r2SCAN on HSE06 geometries predicts that interstitial nitrogen in 2H-AlN (charge -2, spin 1/2, about Cs symmetry, nucleus: N with 3 Al at 1.77 to 1.92 Å, part of the defect, 2.08 Å from the atom with the most spin) (remark: this charge is never the stable one; in a test radical the isotropic part was over 25% off the all-electron value) has a ¹⁴N isotropic hyperfine coupling constant of 46.2 MHz and a nitrogen-14 anisotropic hyperfine parameter (A∥ − a)/2 of 19.3 MHz.
hybrid DFT (HSE06) gives a boron-on-silicon substitution adjacent to a carbon-on-silicon substitution in beta-N<sub>4</sub>Si<sub>3</sub> (P6<sub>3</sub>/m) (charge 0, spin 1/2, about C1 symmetry, nucleus: N with 3 Si at 1.75 to 1.76 Å, 2.78 Å from the atom with the most spin) a ¹⁴N isotropic hyperfine coupling constant of 6.22 MHz, a nitrogen-14 anisotropic hyperfine parameter (A∥ − a)/2 of 3.95 MHz, a ¹⁴N quadrupole coupling constant e²qQ/h of -1.95 MHz, an electric field gradient asymmetry parameter of 0.22, a ∫(ρ↑ − ρ↓) dV over the atom's Voronoi cell of 0.067 electrons and an atomic s spin population ρ<sub>s</sub> (PAW sphere) of 0.003 electrons.
r2SCAN on HSE06 geometries predicts that interstitial Ti in wurtzite GaN (P63mc) (charge +2, spin 1, about C3v symmetry, nucleus: N with 4 Ga at 1.98 to 2.02 Å and 1 Ti at 2.34 Å, 2.34 Å from the atom with the most spin, mean of 3 alike) (remark: in a test radical the isotropic part was over 25% off the all-electron value) has a ¹⁴N isotropic hyperfine coupling constant of 5.49 MHz and a nitrogen-14 anisotropic hyperfine parameter (A∥ − a)/2 of 0.92 MHz.
hybrid DFT (HSE06) gives an oxygen divacancy in sinoite (N<sub>2</sub>OSi<sub>2</sub>) (charge -1, spin 1/2, about Cs symmetry, nucleus: N with 3 Si at 1.72 to 1.80 Å, 4.36 Å from the atom with the most spin, mean of 2 alike) a ¹⁴N isotropic hyperfine coupling constant of 17.5 MHz, a nitrogen-14 anisotropic hyperfine parameter (A∥ − a)/2 of 0.88 MHz, a ¹⁴N quadrupole coupling constant e²qQ/h of -2.25 MHz, an electric field gradient asymmetry parameter of 0.24, a ∫(ρ↑ − ρ↓) dV over the atom's Voronoi cell of 0.025 electrons and an atomic s spin population ρ<sub>s</sub> (PAW sphere) of 0.005 electrons.